DFT results

InP (indium phosphide), nearest-neighbor P(In)–Be(In) pair, charge -1, Cs symmetry by HSE06 at r²SCAN's lattice (remark: further local modes may be missing; the cell may be too small) => mean Be–P distance over 4 neighbors of the defect Be atom in a 64-site cell with one k-point 2.243 Å, mean separation of the defect's phosphorus atom from 3 neighbouring phosphorus atoms in a cell of 64 lattice sites sampled at one k-point 2.313 Å